Simulation summary

We ran BEEF-vdW on HfNbCSb [P63mc] and found that its N(E) within ~0.2 eV of E_F is 0.338 states/eV per atom.
When Pt₅Zr [Cmmm] is calculated with rev-vdW-DF2, the N(E) within ~0.2 eV of E_F is 0.750 states/eV per atom.